Simulation summary

We ran HSE06 on orthorhombic ordered Mg₀.₂₅Hg₀.₂₅Zn₀.₅Te (space group #40) and found that its E_form is -0.62 eV per atom.